Calculated properties

PBEsol+D3(BJ) gives CuHg2GaTe2S2 in C2 (remark: doubtful: it includes the strain energy of another functional's geometry) an energy of mixing from CuHg2GaS4 and CuHg2GaTe4 in the I-42m structure of 15.84 meV/atom.